Calculated properties

[PBEsol ΔSCF on r²SCAN+rVV10 geometries] amorphous Al2O3 bearing 7.2 OH groups per square nanometer, C atom (in C12H31MoN4; bonded to 3 H and N; C-N 1.47 Å) of reacted Mo(NtBu)2(NMe2)2 (turned into C12H31MoN4 (with H from the slab, on O)), coverage 0.45 per nm² (remark: its lab check passed, but had no case like this; one small patch, and a learned potential made the glass; the surface is metastable, as it has a lower form; other products may be lower): C 1s binding energy (referenced to the vacuum level of the adsorbate-free surface, calibrated to one measured line) = 291.43 eV
[RPBE] BaZrO3 (barium zirconium oxide) (space group Pm-3m, cubic), cubic perovskite structure, in tension along [111], other stresses relaxed (remark: past the first instability in r2SCAN): true stress at 52.5% tensile strain = 47.0 GPa, true stress at 55% tensile strain = 46.3 GPa, true stress at 57.5% tensile strain = 45.6 GPa
[ωB97M-V//r²SCAN+rVV10] amorphous HfF4 (a-HfF4), ligand transfer F* + Al(C2H5)3 → C2H5* + AlF(C2H5)2, which hands C2H5 to a top Hf atom (originally bonded to 6 F), 1.39 nm² cell (remark: not checked against measurements; one site of one small amorphous model): relative energy of the most stable bound configuration found, referenced to the separated reactants = -1.97 eV, energy change from the most tightly bound state found to the separated products = 2.10 eV
[HISS] oxygen vacancy near the a-SiO2/β-Ga2O3(010) interface, 5.8 Å into the amorphous SiO2 from interface 1, at a site bonded to 2 Si (remark: one site in one model; shallow levels aren't counted; includes a wider rearrangement of the stack): lowest-formation-energy charge state, EF at VBM of β-Ga2O3 = 2 e, thermodynamically stable charge state with Fermi level at the conduction band edge of β-Ga2O3 = 0.00 e
[r²SCAN+rVV10] wurtzite GaN with Cr on 16.7% of the cation sites, stress-free, one quasi-random Ga40Cr8N48 cell, lowest unconstrained path found for polarization reversal in 48 formula units: cell volume per cation at the saddle point = 23.30 Å³, c/a ratio at the saddle point = 1.632, calculated band gap (at the transition state) = 0.16 eV
[DD-PBE0 on HSE06 geometries] HfO2 (space group Pca21), La on Hf's site, charge +1, spin 1, about C1 symmetry, nucleus: Hf with 7 O at 2.02 to 2.23 Å, 2.19 Å from the atom with the most spin (remark: a lower, rearranged state exists; the defect's images may have set the spin's place; the electron may be partly the host's own): atomic spin population (Voronoi partitioning) = -0.017 electrons
[HSE06 on r²SCAN geometries] amorphous In-Zn oxide (In:Zn = 2:1), Zn atom (bonded to 4 O; 3.73 Å from the defect) at interstitial H (charge +1; as a hydroxyl; nearest metals Zn at 2.4 Å, In at 2.5 Å, Zn at 2.5 Å, In at 2.9 Å and Zn at 3.1 Å) (remark: such values missed their lab check; a learned potential made the glass): C_Q(⁶⁷Zn) = 17.3 MHz
[rev-vdW-DF2//r²SCAN+rVV10] GaF3(01-12) with one added GaF3 unit, reaction GaI2* + F* + SiI4(g) → GaI3* + SiFI3(g) at the added Ga atom (originally bonded to 6 F), 2.01 nm² cell (remark: not checked against measurements; a state may be metastable): reaction energy of the ligand's uptake = -0.66 eV
[r²SCAN] am-In2O3, H atom (neighbours In at 1.92 Å (which has 6 O), In at 1.93 Å (5 O); nearest O at 2.41 and 2.60 Å) at an O vacancy with one H 3.8 Å away (charge -1; as H on metal; the missing O was bonded to 3 In; the metals nearest to the vacant site are In at 1.8 Å, In at 1.9 Å, In at 2.2 Å, In at 3.5 Å and In at 3.5 Å) (remark: such values missed their lab check, which had only other elements; a learned potential made the glass; it may ionize in a larger cell; metals trap two of the electrons, and in HSE06 such forms are almost never as stable as charge +1): ²H NMR quadrupolar coupling parameter C_Q = 0.043 MHz, quadrupole asymmetry parameter η = 0.45
[r²SCAN+rVV10//rev-vdW-DF2] elementary reaction cyclo[CH2CH2CH2CH2CH]_ads → cyclo[CH2CH2CH2CHCH]_ads + H_ads over Mo/Si-terminated tetragonal-phase MoSi2(110) (remark: not checked against measurements): ΔrE for separately adsorbed species = -0.04 eV
[r²SCAN molecular dynamics] Cl-modified Cu(100) (7.9 Cl nm⁻² added to the bare surface), recoil ejection of Cu from the surface, kick along the outward normal to the Cu atom, which has 8 Cu-Cu and 2 Cu-Cl bonds to the surface and lies 1.66 Å below the highest atom, 1.01 nm² cell at 0 K (remark: this method missed its lab check on differences between elements' cohesive energies; the fragment may still share charge with the slab where its flight was stopped; it passes close to another atom): recoil ejection threshold for Cu leaving as CuCl2 = 6.17 eV
[DD-PBE0 on HSE06 geometries] β-trisilicon tetranitride (space group P6_3/m, hexagonal), complex formed by an Al-on-Si substitution and a Hf-on-Si substitution, charge 0, spin 1/2, about Cs symmetry, nucleus: Si with 4 N at 1.69 to 1.76 Å, 3.63 Å from the atom with the most spin, mean of 2 alike: atomic spin population (Voronoi partitioning) = 0.000 electrons
[HSE06] sphalerite (zinc monosulfide), Pb-on-Zn substitution (remark: spin-orbit coupling matters here, and is left out; the host's gap may be too narrow): transition level ε(+2/+1) measured from the VBM = 0.65 eV, transition level ε(+2/+1) measured down from the CBM = 2.73 eV, transition level ε(+1/0) measured from the VBM = 1.20 eV, donor ionization energy (+1/0) = 2.18 eV
[r²SCAN] Cu substituting for Si at the (101) twin boundary in MnP-type NiSi, 0.99 solute atoms per nm² (remark: a lower structure may exist): shortest Cu–Ni interatomic distance = 2.47 Å, shortest Cu–Si interatomic distance = 2.51 Å, net atomic charge of the Cu solute from Bader analysis = 0.05 e, extra boundary-normal displacement of the grains compared with the clean boundary (positive = expansion) = -0.01 Å
[harmonic transition-state theory on r²SCAN+rVV10//rev-vdW-DF2] dissociation of adsorbed SiCl2N(CH3)2 to adsorbed N(CH3)2 and SiCl2 on Sc/Si-terminated ScSi(010) (c < a < b setting) (remark: the same calculation in rev-vdW-DF2 missed its lab check on barriers; further bonds break past the saddle): log₁₀ of the forward rate constant kf (s⁻¹) at 200 °C = 3.2, log₁₀ of the forward rate constant kf (s⁻¹) at 300 °C = 4.9, log₁₀ of the forward rate constant kf (s⁻¹) at 400 °C = 6.2, log10 of the reverse rate coefficient in s⁻¹ per surface site at 300 °C, for unit coverages of the reacting species = 3.0
[r²SCAN ΔSCF on r²SCAN+rVV10 geometries] hydroxylated monoclinic ZrO2(-111) surface (4.5 bridging OH/nm²), C atom (bonded to 2 C and F) of intact adsorbed hexafluorobutadiene, coverage 0.75 per nm² (remark: not checked against measurements): C 1s CLS vs. gaseous C4F6 (C bonded to 2 C and F) = -2.38 eV, initial-state part of the C 1s shift (relative to C bonded to 2 C and F in gaseous C4F6) = -1.04 eV, final-state (screening) part of the C 1s shift (relative to C bonded to 2 C and F in gaseous C4F6) = -1.34 eV